Calculated properties

amorphous In-Ga oxide (In:Ga = 1:2), Ga atom (bonded to 5 O at 1.88 to 1.98 Å), defect-free, quenched sample 2 by r2SCAN with semicore states (remark: such values missed their lab check; a learned potential made the glass) -> quadrupole coupling C_Q of ⁷¹Ga -20.3 MHz
ligand substitution [Pt(H2O)4]²⁺ + CH2N5⁻ ⇄ [Pt(CH3N5)(OH)(H2O)2]⁺ + H2O in aqueous medium, ligand, in any protonation state: 5-aminotetrazolate by LC-ωPBE-D3(BJ)/SMD//B3LYP-D4 with no outer waters (remark: the same calculation in ωB97M-V/SMD missed its lab check; the method's mean absolute error on like measurements is 8.8 log units) -> log10 of the binding constant at 25 °C 23.8
amorphous InGaZnO4, Ga atom (bonded to 4 O; 3.35 Å from the defect) at interstitial H (charge -1; as H on metal; nearest metals Zn at 1.6 Å, Zn at 1.8 Å, Ga at 2.6 Å, Zn at 2.7 Å and In at 3.2 Å) by r2SCAN meta-GGA (remark: such values missed their lab check; a learned potential made the glass; usually not the lowest form at this charge) -> quadrupole coupling C_Q of ⁷¹Ga -6.5 MHz, field-gradient asymmetry η 0.67
the aqueous cleavage of the Si-O bond of SiH2(OSiH3)-OSiH3 (a cluster model of hydrogen silsesquioxane) by F⁻, 3 further explicit waters, etchant at 1 mol/L, associative path by r2SCAN-D4/SMD//B3LYP-D4 (remark: this method missed its lab check; no saddle was found, so a constrained structure stands in for it) -> Gibbs energy of the first transition state relative to the separated reactants (Si-F forms, 25 °C) 124.5 kJ/mol, Gibbs energy of the second transition state relative to the separated reactants (Si-O breaks, 25 °C) 61.3 kJ/mol
C on B's site beside C on N's site in free-standing monolayer h-BN by HSE06 hybrid DFT (remark: the electrons may not be bound; the conduction band edge is a weakly bound state; such values missed their lab check) -> transition level below conduction band (0/-1) -0.34 eV
asymmetric 41.0° grain boundary (1 -11 7)/(3 -3 1) (Σ57) in L12 Al3Sc by r2SCAN meta-GGA -> excess volume per area 0.47 Å, shortest Al-Al distance 2.49 Å, shortest Al-Sc distance 2.69 Å, shortest Sc-Sc distance 3.07 Å
ferroelectric orthorhombic HfO2, ruthenium diffusing interstitially, path: the lowest for long-range travel along one line, charge +1 by DFT (PBEsol) (remark: a rival form or path lies close; not checked against measurements) -> migration volume (positive if pressure raises the barrier) 3.7 Å³
amorphous InGaZnO_x (In/Ga/Zn molar ratio 1/3/6), O atom (neighbours Zn at 1.83 Å (which has 2 O), Zn at 1.92 Å (4 O), Zn at 2.00 Å (4 O), Zn at 2.48 Å (4 O); 4.19 Å from the defect) at an O vacancy holding one H (charge 0; as H on metal; the missing O was bonded to 2 Ga and 1 Zn; nearest metals Ga at 1.8 Å, Zn at 2.0 Å, Ga at 2.4 Å, Zn at 2.5 Å and Zn at 3.1 Å) by r2SCAN meta-GGA (remark: a learned potential made the glass; it may ionize in a larger cell; this form is never the stable one in HSE06) -> net s spin on the atom (in its PAW sphere) 0.006 electrons, net p spin on the atom (in its PAW sphere) 0.054 electrons
hexagonal GaN, Al_{Ga}–O_{N} center, charge +1, atom: N with 1 Al at 1.87 Å and 3 Ga at 1.96 to 1.97 Å, 1.9 Å from the defect by r2SCAN ΔSCF (remark: such values missed their lab check) -> core-level N 1s binding-energy shift (relative to the perfect crystal) 0.34 eV, initial-state part of the N 1s shift (relative to the perfect crystal) 0.21 eV, final-state (screening) part of the N 1s shift (relative to the perfect crystal) 0.13 eV
ZB AsGa, point defect Cl_{As}, net charge +2 e by r2SCAN + T-matrix (remark: not checked against measurements; the defect's scattering is probably a little low; a weak resonance can come from the cell's size; rough, as a distortion around the defect is nearly unstable) -> resonant phonon-scattering frequency 1.6 THz
clean Cu2O(111), ordered monolayer of the phosphonic acid C12H24F3O3P (R-PO(OH)2 → RPO3H* + H*, R = 12,12,12-trifluorododecyl, H* on a surface anion), 2.15 molecules/nm², 2 per cell by rev-vdW-DF2 (remark: this kind of calculation missed its lab check; a non-stoichiometric surface may be more stable; a proton has passed between the heads, so the equation gives their average form; includes a rearrangement of the surface) -> monolayer thickness (from the uncoated surface's top atom to the molecules', not counting H) 9.6 Å
orthorhombic antipolar Hf0.5Zr0.5O2 (space group No. 61, Pbca) containing bismuth on 12.5% of its cation sites and charge-balancing oxygen vacancies on 3.12% of its O sites, zero stress, one Hf14Zr14Bi4O62 special quasirandom structure (SQS) by r2SCAN meta-GGA (remark: not checked against measurements) -> energy relative to the polar Pca21 phase 4.8 meV per formula unit